Within a learned potential, in random cells that it relaxed and DFT didn't, Sr3Os2Tc2O12 in C2 (pair: Os Tc) is found to have an ordering energy E_ord calculated with an ML potential of 3 meV/atom.